Calculated properties

[r²SCAN] tetragonal Dy1 Ge1 Ti1 (P4/nmm): bulk modulus = 93 GPa